Simulation summary

We ran r²SCAN on a (100) slab of RaCrS2 (radium chromium sulfide) (P4/nmm) (slab thickness = 9.2 Å) and found that its surface energy γ is 0.66 J/m2.

We ran HSE06 on the (11-20) surface of MnNiF6 (R-3) (4.9 Å film) and found that its magnetization M is 0.62 μB/atom.

We ran HSE12 on a (11-20) slab of BaNiO3 (barium nickelate) (P6_3mc) (slab thickness = 11.2 Å) and found that its calculated Eg^dir is 3.117 eV.

When a 2D form of BaBi2F12 (barium bismuth fluoride) (P-1) (1-layer-thick film) is calculated with r2SCAN+D4, the electron effective mass is 1.29 m_e.

When the (100) surface of TiFe2Co5 (I4/mmm) (7.7 Å film) is calculated with PBEsol (remark: doubtful), the magnetization M is 1.43 μB/atom.

We ran HSE06 on the point defect Si_In (8-fold site) in Sr-Mg-In compound Sr3Mg2In9 (C2/m) (sublattice concentration 1/18) and found that its substitutional energy is 1.06 eV.

We ran PBEsol on NaLiMnI4 (sodium lithium manganese iodide) (I-4) and found that its harmonic mean of the directional hole effective masses is 1.284 m_e, its shear modulus (VRH average) is 1.82 GPa, its Young's modulus E in the Hill approximation is 5.00 GPa, its C11 is 8.80 GPa, its C12 is 4.49 GPa and its C13 is 6.00 GPa.

When Ni2PtTe3Se2S (P1) is calculated with rev-vdW-DF2, the density of states within about 0.4 eV of the Fermi energy is 0.476 states/eV per atom and the enthalpy of mixing ΔH_mix from the R3 end members PtNi2Te3Se3 and PtNi2Te3S3 is 2.005 meV atom⁻¹.

We ran PBEsol on the point defect H_O (2-fold site) in InSeO3F (P2_1/m) (sublattice concentration 1/12) and found that its total magnetic moment per cell is 1 μB and its largest on-site spin moment is 0.167 μB.

We ran HSE06 on a (0001) slab of 1T-NiLi2O2 (slab thickness = 9.9 Å) and found that its average nearest-neighbour interatomic distance is 1.934 angstrom, its vertical distance between the film's topmost and bottommost nuclei is 8.579 angstrom and its minimum interatomic distance is 1.880 angstrom.

We ran PBEsol on RbNbS3 (Cmc21) and found that its atomic volume is 25.1 Å³ per atom.

We ran mTASK on Zn substituting for Mg in BaCa2Mg2Sn2 (R-3m) (1 in 8) and found that its density of states within about 0.4 eV of the Fermi energy is 0.108 states/eV per atom.

We ran r²SCAN on the point defect Rb_Ba in Ruddlesden-Popper ZrBa2O4 (I4/mmm) (sublattice concentration 1/10) and found that its total magnetic moment per cell is 1 μB and its largest on-site spin moment is 0.098 μB.

We ran r²SCAN on Si substituting for Ge in LaIr2Ge (I41/amd) (25% Si) and found that its density of states within about 0.4 eV of the Fermi energy is 0.369 states/eV per atom.

When Au substituting for Mo in scheelite-type BaMoO4 (I41/a) (1 in 4) is calculated with HSE06 (remark: doubtful), the calculated widest band gap in the vicinity of the Fermi level is 1.793 eV. Experimentally, undoped BaMoO4 (scheelite, I41/a) has an optical gap of 4.3 eV (powder, solid-state synthesis at 900 C, crystallite size 154 nm, UV-Vis absorption).

We ran PET-OMat-S (machine-learned potential) on the neutral point defect Vac_Ga (site 2 of 6) in Ga6N5As (Cm) (24-atom supercell, referenced to the pure elements) (remark: doubtful: a label or description may not fit the structure that was computed) and found that its energy of formation is 1.63 eV.

When Ta4BiS7 (tantalum bismuth sulfide) (C2/m) (near configuration) is calculated with PET-OMAD-S (machine-learned potential) (remark: doubtful: it includes the strain energy of another functional's geometry), the pairwise interaction energy ΔE_int (positive = repulsive) is -0.120 eV.

When the point defect W_Hf in Sc-Hf-Pt-In compound ScHfPt4In2 (P-6m2) (sublattice concentration 1/4) is calculated with r2SCAN+SOC, the density of states within about 0.4 eV of the Fermi energy is 0.470 states/eV per atom.

We ran r²SCAN on Sc4CuAg3O8 (scandium copper silver oxide) (R-3m) and found that its harmonic mean of the directional hole effective masses is 0.947 m_e and its enthalpy of mixing ΔH_mix from the R-3m end members ScCuO2 and ScAgO2 is 12.22 meV atom⁻¹.

We ran HSEsol on a (100) slab of Ta2Ge (tantalum germanide) (Pnma) (slab thickness = 6.8 Å) and found that its density of states within about 0.2 eV of the Fermi energy is 0.469 states/eV per atom.

We ran PBEsol on Sc2GaF9 (P-3m1) and found that its polycrystalline shear wave velocity is 3.937 km/s and its elastic Debye temperature θD is 527.5 K.

We ran HSE06 on the point defect Cl_Se (site 3 of 7) in ordered ZnS0.125Se0.875 (P3m1) (sublattice concentration 1/21) and found that its substitutional energy is 1.74 eV.

When CdHg3Zn6S10 (Pm) is calculated with Stillinger-Weber (force field), the atomic volume is 21.8 Å³ per atom.

When Pd substituting for Ni in HfPtNi4 (F-43m) (1 in 16) is calculated with PBEsol, the density of states within about 0.4 eV of the Fermi energy is 1.130 states/eV per atom.